First-principles data

1. non-crystalline SiO<sub>2</sub> layer over a non-crystalline InGaZnO<sub>4</sub> underlayer, Si atom (bonded to 5 O at 1.69 to 1.79 Å; bonded to the added O; 2.1 Å into the amorphous SiO2 from the interface) at interstitial O (charge -2; 1.6 Å into the amorphous SiO2 from the interface) in a stack: r2SCAN ΔSCF on HSE06 geometries (remark: atoms' shifts narrowly missed their lab check; one small model of the interface; includes a wider rearrangement of the stack; atoms move off their sites; the frozen core made Si's shifts 12% too large in test molecules) core-level Si 2p binding-energy shift (relative to the same atom without the defect) -1.40 eV
2. HfO<sub>2</sub>/SiO<sub>2</sub> on Si<sub>0.75</sub>Ge<sub>0.25</sub>(001) pseudomorphically strained to Si, Si atom (bonded to 1 H at 1.48 Å, 2 Si at 2.35 Å and 1 Ge at 2.39 Å; bonded to the added H; 1.5 Å into the Si0.75Ge0.25 from the Si0.75Ge0.25/SiO2 interface at the channel's upper face) at a Si vacancy with added 2 H (charge 0; 2.5 Å into the Si0.75Ge0.25 from the Si0.75Ge0.25/SiO2 interface at the channel's upper face) in a stack: r2SCAN ΔSCF on HSE06 geometries (remark: atoms' shifts narrowly missed their lab check; one small model of the interface; the alloy is an ordered stand-in; the frozen core made Si's shifts 12% too large in test molecules) core-level Si 2p binding-energy shift (relative to the mean line inside the Si0.75Ge0.25 without the defect) -0.20 eV
3. SiO<sub>2</sub>/Si<sub>0.5</sub>Ge<sub>0.5</sub>(001) stack with the Si<sub>0.5</sub>Ge<sub>0.5</sub> coherently strained to silicon, Si atom (bonded to 1 O at 1.66 Å, 1 Ge at 2.32 Å and 2 Si at 2.32 to 2.61 Å; 1.4 Å from the defect's centre; 0.9 Å into the Si0.5Ge0.5 from the interface) at an O vacancy (charge 0; 0.4 Å into the Si0.5Ge0.5 from the interface) in a stack: HSE06 ΔSCF (remark: atoms' shifts narrowly missed their lab check; one small model of the interface; the alloy is an ordered stand-in; the frozen core made Si's shifts 12% too large in test molecules) core-level Si 2p binding-energy shift (relative to the mean line inside the Si0.5Ge0.5 without the defect) 0.89 eV
4. Si(001)–Si<sub>4</sub>O<sub>5</sub>N<sub>2</sub> interface, Si atom (bonded to 1 F at 1.58 Å, 2 O at 1.64 to 1.66 Å and 1 N at 1.76 Å; bonded to the added F; 2.4 Å into the amorphous Si4O5N2 from the interface) at an O vacancy with added F (charge -1; 2.1 Å into the amorphous Si4O5N2 from the interface) in a stack: r2SCAN ΔSCF on HSE06 geometries (remark: atoms' shifts narrowly missed their lab check; one small model of the interface; the frozen core made Si's shifts 12% too large in test molecules; includes this model's interface dipole) core-level Si 2p binding-energy shift (relative to the mean line inside the Si without the defect) 3.93 eV
5. HfO<sub>2</sub>/SiO<sub>2</sub> bilayer on (001) silicon, Si atom (bonded to 1 O at 1.65 Å and 3 Si at 2.33 to 2.37 Å; bonded to the added O; 1.9 Å into the Si from the Si/SiO2 interface at the channel's upper face) at interstitial O (charge 0; 0.8 Å into the Si from the Si/SiO2 interface at the channel's upper face) in a stack: PBEsol ΔSCF on HSE06 geometries (remark: atoms' shifts narrowly missed their lab check; one small model of the interface; the frozen core made Si's shifts 12% too large in test molecules) core-level Si 2p binding-energy shift (relative to the mean line inside the Si without the defect) 0.60 eV, initial-state part of the Si 2p shift (relative to the mean line inside the Si without the defect) 0.25 eV, final-state (screening) part of the Si 2p shift (relative to the mean line inside the Si without the defect) 0.35 eV
6. SiO<sub>2</sub> film on Si<sub>3</sub>N<sub>4</sub>, Si atom (bonded to 1 O at 1.61 Å and 3 N at 1.69 to 1.82 Å; bonded to the added O; 2.3 Å into the amorphous Si3N4 from the interface) at interstitial O (charge -2; 2.6 Å into the amorphous Si3N4 from the interface) in a stack: HSE06 ΔSCF (remark: atoms' shifts narrowly missed their lab check; one small model of the interface; the frozen core made Si's shifts 12% too large in test molecules) core-level Si 2p binding-energy shift (relative to the mean line inside the amorphous Si3N4 without the defect) -0.49 eV
7. 4H-SiC, complex of a Si antisite on the C site and Cl incorporated on the C sublattice, 4H polytype, charge +1, on the C site with 4 Si at 1.88 to 1.90 Å and the C site with 4 Si at 1.89 Å, atom: Si with 4 Si at 2.13 to 2.17 Å, part of the defect: HSE06 ΔSCF on r2SCAN geometries (remark: such values missed their lab check; the frozen core may make Si's shifts 10 to 20% too large) core-level Si 2p binding-energy shift (relative to the mean over Si's sites in the perfect crystal) -2.45 eV
8. HfO<sub>2</sub> (monoclinic, (001) orientation) on SiO<sub>2</sub> (amorphous), Si atom (bonded to 1 H at 1.46 Å and 3 O at 1.60 to 1.66 Å; bonded to the added H; 1.4 Å into the amorphous SiO2 from the interface) at interstitial H (charge -1; 1.5 Å into the amorphous SiO2 from the interface) in a stack: PBEsol ΔSCF on HSE06 geometries (remark: atoms' shifts narrowly missed their lab check; one small model of the interface; atoms move off their sites; the frozen core made Si's shifts 12% too large in test molecules) core-level Si 2p binding-energy shift (relative to the same atom without the defect) -0.90 eV, initial-state part of the Si 2p shift (relative to the same atom without the defect) -0.95 eV, final-state (screening) part of the Si 2p shift (relative to the same atom without the defect) 0.05 eV
9. Si3N4 on the polar faces of Al0.25Ga0.75N, Si atom (bonded to 4 N at 1.74 to 1.91 Å; 4.1 Å from the defect's centre; 2.2 Å into the amorphous Si3N4 from the interface at the metal face (0001) of Al0.25Ga0.75N) at a Ga dangling bond (backed by three N) (charge +1; 1.1 Å into the Al0.25Ga0.75N from the interface at the metal face (0001) of Al0.25Ga0.75N) in a stack: PBEsol ΔSCF on HSE06 geometries (remark: atoms' shifts narrowly missed their lab check; one small model of the interface; the frozen core made Si's shifts 12% too large in test molecules) core-level Si 2p binding-energy shift (relative to the same atom without the defect) 0.33 eV, initial-state part of the Si 2p shift (relative to the same atom without the defect) 0.26 eV, final-state (screening) part of the Si 2p shift (relative to the same atom without the defect) 0.07 eV
10. pseudomorphic Si0.5Ge0.5 on Si(001), Si atom (bonded to 2 Si at 2.35 to 2.61 Å and 2 Ge at 2.40 to 2.48 Å; 2.0 Å from the defect's centre; 4.6 Å into the Si0.5Ge0.5 from the interface) at a Si vacancy (charge -2; 3.5 Å into the Si0.5Ge0.5 from the interface) in a stack: PBEsol ΔSCF on HSE06 geometries (remark: atoms' shifts narrowly missed their lab check; one small model of the interface; the frozen core made Si's shifts 12% too large in test molecules) core-level Si 2p binding-energy shift (relative to the mean line inside the Si0.5Ge0.5 without the defect) -0.58 eV, initial-state part of the Si 2p shift (relative to the mean line inside the Si0.5Ge0.5 without the defect) -0.38 eV, final-state (screening) part of the Si 2p shift (relative to the mean line inside the Si0.5Ge0.5 without the defect) -0.20 eV
11. SiO<sub>2</sub>/4H-SiC(11-20), Si atom (bonded to 3 O at 1.61 to 1.67 Å and 1 Si at 2.37 Å; 1.1 Å from the defect's centre; 2.1 Å into the amorphous SiO2 from the interface) at an O vacancy (charge -2; 2.0 Å into the amorphous SiO2 from the interface) in a stack: HSE06 ΔSCF (remark: atoms' shifts narrowly missed their lab check; one small model of the interface; its carriers may lie in a trap of the stack's own; the defect has rebonded away from its first site; the frozen core made Si's shifts 12% too large in test molecules; includes this model's interface dipole; not converged with the cell's size) core-level Si 2p binding-energy shift (relative to the mean line inside the 4H-SiC without the defect) -0.73 eV
12. nitrided SiO<sub>2</sub> on (001) silicon, Si atom (bonded to 1 F at 1.61 Å and 3 Si at 2.33 to 2.37 Å; bonded to the added F; 0.6 Å into the Si from the interface) at a Si dangling bond (backed by three Si, a model of the Pb1 centre) with added F (charge 0; at the interface) in a stack: HSE06 ΔSCF (remark: atoms' shifts narrowly missed their lab check; one small model of the interface; the frozen core made Si's shifts 12% too large in test molecules) core-level Si 2p binding-energy shift (relative to the same atom without the defect) 1.02 eV
13. h-BN (P63/mmc), O on N's site next to Si on B's site, at the measured lattice, charge 0, atom: Si with 2 N at 1.75 Å and 1 O at 1.91 Å, part of the defect: HSE06 ΔSCF on r2SCAN geometries (remark: such values missed their lab check; the frozen core may make Si's shifts 10 to 20% too large) core-level Si 2p binding-energy shift (relative to Si on B's site at charge +1) -2.58 eV
14. zinc-blende SiGe, Nb incorporated on the Si sublattice, an ordered alloy, charge +1, atom: Si with 4 Ge at 2.41 to 2.49 Å and 1 Nb at 3.17 Å, 3.2 Å from the defect: r2SCAN ΔSCF (remark: such values missed their lab check; one k-point can split like atoms by about 0.3 eV; the frozen core may make Si's shifts 10 to 20% too large) core-level Si 2p binding-energy shift (relative to the perfect crystal) 0.33 eV, initial-state part of the Si 2p shift (relative to the perfect crystal) 0.41 eV, final-state (screening) part of the Si 2p shift (relative to the perfect crystal) -0.08 eV
15. SiO<sub>2</sub>/Si<sub>0.75</sub>Ge<sub>0.25</sub>(110) stack with the Si<sub>0.75</sub>Ge<sub>0.25</sub> coherently strained to silicon, Si atom (bonded to 1 B at 2.07 Å, 2 Si at 2.35 to 2.36 Å and 1 Ge at 2.45 Å; bonded to the added B; 0.8 Å into the Si0.75Ge0.25 from the interface) at a Si dangling bond (backed by two O and one Si) with B in place of the Si (charge 0; 1.1 Å into the amorphous SiO2 from the interface) in a stack: PBEsol ΔSCF on HSE06 geometries (remark: atoms' shifts narrowly missed their lab check; one small model of the interface; the frozen core made Si's shifts 12% too large in test molecules) core-level Si 2p binding-energy shift (relative to the mean line inside the Si0.75Ge0.25 without the defect) -0.14 eV, initial-state part of the Si 2p shift (relative to the mean line inside the Si0.75Ge0.25 without the defect) -0.33 eV, final-state (screening) part of the Si 2p shift (relative to the mean line inside the Si0.75Ge0.25 without the defect) 0.19 eV
16. o-Hf<sub>0.5</sub>Zr<sub>0.5</sub>O<sub>2</sub>(100) on a-SiO<sub>2</sub>, Si atom (bonded to 4 O at 1.57 to 1.68 Å; 2.8 Å from the defect's centre; 1.0 Å into the amorphous SiO2 from the interface) at an O vacancy with added F (charge +1; 0.4 Å into the orthorhombic Hf0.5Zr0.5O2 from the interface) in a stack: PBEsol ΔSCF on HSE06 geometries (remark: atoms' shifts narrowly missed their lab check; one small model of the interface; the alloy is an ordered stand-in; the frozen core made Si's shifts 12% too large in test molecules) core-level Si 2p binding-energy shift (relative to the same atom without the defect) 0.51 eV, initial-state part of the Si 2p shift (relative to the same atom without the defect) 0.41 eV, final-state (screening) part of the Si 2p shift (relative to the same atom without the defect) 0.10 eV